DFT results

1. Co3PdSb8 in P2/m: r²SCAN mean interband ε2 from 800 to 2500 nm 19
2. GeSn₃Sr₂Zn₄ in P-4m2: r²SCAN mean interband ε2 from 800 to 2500 nm 15
3. PrSbTe in P4/nmm: r²SCAN+rVV10 mean interband ε2 from 800 to 2500 nm 10
4. CNiSiY in P4/nmm: r²SCAN mean interband ε2 from 800 to 2500 nm 18
5. Ga₂NOSc₆ in Fm-3m: r²SCAN mean interband ε2 from 800 to 2500 nm 8.5
6. Bi₂Hf₄V in I4/mcm: r²SCAN mean interband ε2 from 800 to 2500 nm 20
7. GaRu₄Ti₃ in Pmmm: r²SCAN mean interband ε2 from 800 to 2500 nm 14
8. CaZn4Si3 in P4/mmm: r²SCAN mean interband ε2 from 800 to 2500 nm 17
9. AgHfPd in P4/nmm: r²SCAN mean interband ε2 from 800 to 2500 nm 13
10. CoNb₄Ni in I422: r²SCAN mean interband ε2 from 800 to 2500 nm 63
11. α-Al₃Dy: r²SCAN mean interband ε2 from 800 to 2500 nm 40
12. Co₂TaTe₆ in C2/m: r²SCAN+rVV10 mean interband ε2 from 800 to 2500 nm 21
13. FeGa₂MnPt₂Ti₂ in P-4m2: r²SCAN mean interband ε2 from 800 to 2500 nm 31
14. SSn₃Y₅ in P6₃/mcm: r²SCAN mean interband ε2 from 800 to 2500 nm 21
15. MgPd₂Zn in P4/mmm: r²SCAN mean interband ε2 from 800 to 2500 nm 25
16. IrMg₄Pt₃ in P4/mmm: r²SCAN mean interband ε2 from 800 to 2500 nm 46
17. LaGeI in P-3m1: r²SCAN+rVV10 mean interband ε2 from 800 to 2500 nm 14
18. AuCo₂Ti₂ in P4/mbm: r²SCAN mean interband ε2 from 800 to 2500 nm 43
19. Y4Mg7Si6 in C2/m: r²SCAN mean interband ε2 from 800 to 2500 nm 19
20. Pt₄Rh₄Ti in Cm: r²SCAN mean interband ε2 from 800 to 2500 nm 94
21. Hf₃NiPt₂Zn₃ in P-62m: r²SCAN mean interband ε2 from 800 to 2500 nm 37
22. Ga₅MgPd in P4/mmm: r²SCAN mean interband ε2 from 800 to 2500 nm 63
23. Rh₃RuSi₄Y₂ in P-4m2: r²SCAN mean interband ε2 from 800 to 2500 nm 27
24. Ir₆ScTi₅ in Immm: r²SCAN mean interband ε2 from 800 to 2500 nm 22
25. C₄La₄Ni₁₃ in Cmmm: r²SCAN mean interband ε2 from 800 to 2500 nm 33
26. Cu₂Ge₄La₃Rh₂ in Immm: r²SCAN mean interband ε2 from 800 to 2500 nm 26
27. CuMg₂Zr in P4mm: r²SCAN mean interband ε2 from 800 to 2500 nm 24
28. TmPtGe2 in Immm: r²SCAN mean interband ε2 from 800 to 2500 nm 21
29. Ba₂GePd₆Sn in C2/m: r²SCAN mean interband ε2 from 800 to 2500 nm 20
30. Sr3In4Ga2 in C2/m: r²SCAN mean interband ε2 from 800 to 2500 nm 28
31. CuIrTiZn in I-4m2: r²SCAN mean interband ε2 from 800 to 2500 nm 37
32. CoPd3Al6 in P3m1: r²SCAN mean interband ε2 from 800 to 2500 nm 19